Computed values

According to r2SCAN+rVV10 in VASP, W on Mg(0001) in pseudomorphic registry (remark: this method missed its lab check on wetting) has a cohesive energy per atom of the first monolayer on the substrate, including film–substrate bonding, vs. free atoms (positive = bound) of 5.03 eV and an E_buried − E_overlayer per film atom, for the first monolayer under the top substrate layer of -1.19 eV.
According to transition-state theory on r2SCAN+rVV10, trimethylaluminium adsorbed on a full inhibitor layer of bis(dimethylamino)dimethylsilane (bound by SiMe2(NMe2)2 + H* → SiC4H12N* + C2H7N; 1.8 per nm²) on amorphous Al2O3 surface with an OH density of 7.2 nm⁻² (1.11 nm² slab cell, gas phase at 10 Pa) (remark: not checked against measurements; one patch of a glass that a learned potential made; the slab has a lower form; with estimated vibrations) has a log10(equilibrium coverage) of the molecularly adsorbed species at 250 °C, as a fraction of sites and with reactions neglected of -0.1.
According to DLPNO-CCSD(T)/CBS//B3LYP-D4 plus ωB97M-V/SMD solvation, the Hf-N bond-breaking reaction in wet etching of an oxidized hafnium nitride surface (modeled as the cluster Hf(OH)3-NH2) by aqueous OH⁻ (hydrolytic pathway, 1 M etchant, 3 added explicit waters) (remark: this method missed its lab check; the change with temperature is unreliable; the metal has fewer neighbors than in many solids, so may react far more easily than its film; the metal may hold too few waters; ωB97M-V's barriers on metals are below measured ones) has a log10 of the pseudo-first-order Eyring rate constant per bond in s⁻¹ at 80 °C and 1 mol/L etchant of 5.3.
According to r2SCAN+rVV10//rev-vdW-DF2, solid Al(CH2SiMe3)3 (CH2SiMe3 has SMILES C[Si](C)(C)[CH2-]) (molecular solid, P-1, 2 f.u. per primitive cell, assumed isostructural with the indium analogue) (remark: the same calculation in rev-vdW-DF2 missed its lab check on differences between like compounds) has an energy of sublimation in the static-lattice approximation of 128.3 kJ/mol and a sublimation enthalpy at 298 K from the static energy with a −2RT correction of 123.4 kJ/mol.
At the r²SCAN level, an O atom (bonded to 3 In and 1 Zn; 3.79 Å from the defect) at interstitial H (charge -1; as a hydroxyl; nearest metals Ga at 2.4 Å, Zn at 2.5 Å, In at 3.1 Å, Ga at 3.4 Å and Zn at 3.7 Å) in amorphous indium gallium zinc oxide with an atomic ratio of In:Ga:Zn = 1:3:2 (remark: not checked against measurements; a learned potential made the glass; it may ionize in a larger cell; metals trap two of the electrons, and in HSE06 such forms are almost never as stable as charge +1; without the cell's charged background, about 0.2 eV higher per unit of positive charge; with the core hole its sign may differ) shows an initial-state ΔBE(O 1s) vs. the O mean in the defect-free film of -0.49 eV and a defect-induced initial-state shift in the O 1s binding energy of the same atom of 0.15 eV.
At the transition-state theory on ωB97M-V//r2SCAN+rVV10 level, AsH3 adsorbed on H/Si0.5Ge0.5(100)-(2×1) (two H per dimer, one on each atom) (1.22 nm² surface unit cell) (remark: not checked against measurements; one random arrangement of the alloy) shows a log10[k_des,mol (s⁻¹)] at 150 °C of 12.1, a log10[k_des,mol (s⁻¹)] at 250 °C of 12.5, a log10[k_des,mol (s⁻¹)] at 350 °C of 12.8 and a log10[k_des,mol (s⁻¹)] at 450 °C of 13.0.
At the B2GP-PLYP-D3(BJ)//ωB97X-D3(BJ) level, gaseous Y(EtCp) (name: (ethylcyclopentadienyl)yttrium) (remark: not checked against measurements; a ground state's spin is unsure; spin-contaminated) shows an EA_ad of 0.28 eV.
According to HSE06 on r2SCAN geometries, an O atom (bonded to 3 In; 3.56 Å from the defect) at an O vacancy holding one H (charge -1; as H on metal; the missing O was bonded to 3 In and 1 Zn; nearest metals In at 1.7 Å, In at 2.0 Å, In at 2.3 Å, In at 3.5 Å and In at 3.9 Å) in amorphous indium gallium zinc oxide with an atomic ratio of In:Ga:Zn = 10:1:1 (remark: such values missed their lab check; a learned potential made the glass; it may ionize in a larger cell; metals trap two of the electrons, and in HSE06 such forms are almost never as stable as charge +1) has an oxygen-17 quadrupolar coupling C_Q of -5.31 MHz.
According to DD-PBE0, O_i defect in amorphous Ga-Zn oxide, cation ratio Ga:Zn = 1:5 (at a site where it relaxes in charge state 0 to a peroxide ion, with O–Zn bonds of 2.01, 2.05 and 2.08 Å on one O and 2.00 and 2.14 Å on the other) (remark: a learned potential made the glass; not checked against measurements, and a related check on crystals missed; a single hole may be bound too weakly; one site in one model; includes a lasting rearrangement of the glass; a lower form of another sort isn't counted) has an Ec − ε(1-/2-) of 2.27 eV and an ε(1-/2-) − Ev of 1.36 eV.
At the ωB97X-D3(BJ) level, the gas-phase reaction Hf(CH3O)(MeCp)2(CH3) + cyclo[NHSiH2NHSiH2] → Hf(cyclo[NSiH2NHSiH2])(CH3O)(MeCp)2 + CH4 (second reactant: a molecular model of a silazane ring of two Si; surface modeled: silicon nitride) shows a reacting Hf-C bond length in reactant 1 of 2.27 angstrom, a Mayer bond index for the Hf-C bond that reacts in the first reactant of 1.07 and a q_Hirshfeld(Hf) in the first reactant of 0.56 e.
At the transition-state theory on HSE06-D3(BJ)//r2SCAN+rVV10 level, the reaction O-H* + Hf(NMe2)4 → O-Hf(NMe2)3* + HNMe2 (Hf(NMe2)4 = tetrakis(dimethylamido)hafnium) at a full inhibitor layer of acetylacetone (enol) (bound by Hacac + OH* → C5H7O2* + H2O; 3.1 per nm²) on amorphous Ta2O5 with 4.7 OH per nm² (1.27 nm² cell, gas at 10 Pa) (remark: not checked against measurements; from a constrained structure, not a true saddle; one patch of a glass that a learned potential made; the separated products may be too high; the slab has a lower form; with estimated vibrations) shows a lg(r_net / s⁻¹) per site, competing pathways excluded, T = 150 °C of -6.0, a lg(r_net / s⁻¹) per site, competing pathways excluded, T = 250 °C of -6.2 and a lg(r_net / s⁻¹) per site, competing pathways excluded, T = 350 °C of -6.3.
At the a mean-field microkinetic model on r2SCAN+rVV10//rev-vdW-DF2 (worse than guessing on published processes) level, thermal ALD of RhSi on Si-terminated MnP-type RhSi(011) (axes b < a < c) from RhCl3, then SiH3Cl (doses: 10 Pa for 2 s then 100 Pa for 10 s, with 5 s purges) (remark: this model missed its lab check; growth from the precursor alone may be false; some by-products' volatility is assumed; saturation is unsure, as dense layers rebuild the surface; unlimited, CVD-like growth from an endless supply of gas) shows a net Rh deposition per ALD cycle at 400 °C of 1200 atoms/nm² and a net Si deposition per ALD cycle at 400 °C of 1600 atoms/nm².
At the rev-vdW-DF2 level, cyclo[C(CH2CH3)(O)CCCCH]* on Ru(10-15) (remark: this method missed its lab check) shows an E_f [CH4(g)/H2O(g)/H2(g) reference] of 6.56 eV.
According to r2SCAN-D4//PBE0-D3(BJ), the gas-phase reaction Sn(nPr)4 → Sn(nPr)3 + nPr has a DH_298 (bond dissociation enthalpy) of 246.9 kJ/mol.
At the r2SCAN on r2SCAN+rVV10 geometries level, the reaction Si-CH3 + CH3OH → Si-OCH3 + CH4 of one molecule with one Si-CH3 bond in OSG network (SiCOH) of composition Si27C18O45H54 with 1.5 silicon atoms per CH3 group (site selected as typical, Si–C distance 1.85 Å, first shell of 3 O and 1 C for the attacked Si, 3 H and 1 Si for the leaving C, Si–C–neighbor angles 111°, 111°, 111°) (remark: barely checked against measurements; the glass is a bond-switching model; probably about 0.2 eV too low, to judge by coupled cluster on molecules) shows a barrier height ΔE‡ relative to the infinitely separated molecule and glass of 2.11 eV and an activation energy relative to the molecule's lowest-energy state next to the bond of 2.25 eV.
According to harmonic transition-state theory on RPBE//rev-vdW-DF2, the reaction Ru(CH3C(O)CC(CH3)O)(acac)* → Ru(acac)* + CH3C(O)CC(CH3)O* on Ru/Si-terminated CsCl-type RuSi(110) (acac: acetylacetonate) (remark: the saddle has no imaginary mode on a rigid slab) has a log10(kf/s⁻¹) at 200 °C of 5.2, a log10(kf/s⁻¹) at 300 °C of 6.7, a log10(kf/s⁻¹) at 400 °C of 7.8 and a log10(k_rev/s⁻¹) at 300 °C, per site at unit coverages of -6.7.